crystal & case & functional & remark & result \\
\hline
the reaction MoF5* + H* → MoF4* + HF* on Mo(110) precovered with 10.7 H per nm² & 1.12 nm² cell & harmonic transition-state theory on r²SCAN+rVV10//rev-vdW-DF2 & the same calculation in rev-vdW-DF2 missed its lab check on clean surfaces' barriers; an adsorbed state may be short-lived; only an estimate, as no saddle converged; may be too fast, as any rise to the separated fragments isn't counted & log10 of the forward rate constant in s⁻¹ (200 °C, per site at unit coverages) -5.7; log10 of the forward rate constant in s⁻¹ (300 °C, per site at unit coverages) -2.2; log10 of the forward rate constant in s⁻¹ (400 °C, per site at unit coverages) 0.2 \\
the reaction Ir(C2H4)(acac)* → Ir(acac)* + C2H4* on Ir(100) & acac: acetylacetonate & harmonic transition-state theory on optB88-vdW//rev-vdW-DF2 & the same calculation in rev-vdW-DF2 missed its lab check on barriers & log10 of the forward rate constant in s⁻¹ (200 °C) -0.6; log10 of the forward rate constant in s⁻¹ (300 °C) 1.7; log10 of the forward rate constant in s⁻¹ (400 °C) 3.4; log10 of the backward rate constant in s⁻¹ (300 °C, per site at unit coverages) 1.6 \\
reaction Hf(CpH)* → Hf* + CpH* on Hf/N-terminated HfN(100) & - & harmonic transition-state theory on RPBE//rev-vdW-DF2 & DFT didn't follow the whole path & log10 of the forward rate constant in s⁻¹ (200 °C) -16.1; log10 of the forward rate constant in s⁻¹ (300 °C) -11.2; log10 of the forward rate constant in s⁻¹ (400 °C) -7.8; log10 of the backward rate constant in s⁻¹ (300 °C, per site at unit coverages) 0.8 \\
step HCOOH* → HCO* + OH* on the (211) surface of rhodium precovered with 1.7 (Cp) per nm² & lateral cell area: 1.78 nm² & harmonic transition-state theory on r²SCAN+rVV10//rev-vdW-DF2 & the same calculation in rev-vdW-DF2 missed its lab check on clean surfaces' barriers; the search may have missed a lower arrangement of the layer; the slab's lower magnetic state isn't used & log10 of the forward rate constant in s⁻¹ (200 °C) 6.4; log10 of the forward rate constant in s⁻¹ (300 °C) 7.4; log10 of the forward rate constant in s⁻¹ (400 °C) 8.1; log10 of the backward rate constant in s⁻¹ (300 °C, per site at unit coverages) 1.2 \\
reaction AlI3* → AlI2* + I* on Al-terminated θ-CuAl2(001) precovered with 2.2 Me-amd per nm² & 1.83 nm² cell, Me-amd: N,N'-dimethylacetamidinate & harmonic transition-state theory on RPBE//rev-vdW-DF2 & the layer rearranges into a higher form than its reference, and a lower one may exist; the layer has a lower arrangement that the search missed; may be too fast, as any rise to the separated fragments isn't counted & log10 of the forward rate constant in s⁻¹ (200 °C) 5.8; log10 of the forward rate constant in s⁻¹ (300 °C) 7.0; log10 of the forward rate constant in s⁻¹ (400 °C) 7.8 \\
reaction Ti(C6H6)2* → Ti(cyclo[CCHCHCHCHCH])(C6H6)* + H* on Si-terminated C54-TiSi2(111) precovered with 5.5 I per nm² & lateral cell area: 1.82 nm² & harmonic transition-state theory on rev-vdW-DF2 & this method missed its lab check on clean surfaces' barriers; the barrier may be too low, as DFT didn't follow the whole path; may be too fast, as any rise to the separated fragments isn't counted & log10 of the forward rate constant in s⁻¹ (200 °C) 4.4; log10 of the forward rate constant in s⁻¹ (300 °C) 5.7; log10 of the forward rate constant in s⁻¹ (400 °C) 6.7 \\
reaction H2* → 2 H* on Ni-terminated δ-Ni2Si(100) (axes b < a < c) precovered with 2.9 PF3 per nm² & lateral cell area: 1.05 nm² & harmonic transition-state theory on r²SCAN+rVV10//rev-vdW-DF2 & the same calculation in rev-vdW-DF2 missed its lab check on clean surfaces' barriers & log10 of the forward rate constant in s⁻¹ (200 °C) 10.0; log10 of the forward rate constant in s⁻¹ (300 °C) 10.6; log10 of the forward rate constant in s⁻¹ (400 °C) 11.0; log10 of the backward rate constant in s⁻¹ (300 °C, per site at unit coverages) 10.1; log10 of the reaction probability per collision from the gas (300 °C, if the layer doesn't block it) 0.0 \\
CH$_3$CCHC(CH$_2$)O(ads) → CH$_2$CCHC(CH$_2$)O(ads) + H(ads) on Al-terminated NiAl(100) & - & harmonic transition-state theory on optB88-vdW//rev-vdW-DF2 & the same calculation in rev-vdW-DF2 missed its lab check on barriers & log10 of the forward rate constant in s⁻¹ (200 °C) 7.0; log10 of the forward rate constant in s⁻¹ (300 °C) 8.1; log10 of the forward rate constant in s⁻¹ (400 °C) 8.8; log10 of the backward rate constant in s⁻¹ (300 °C, per site at unit coverages) 3.4 \\